- C12H16Cl2O3S in P-1: r2SCAN+rVV10 ΔE_hull 179 meV per atom, cohesive energy per atom 4.52 eV per atom, density 1.54 g/cm3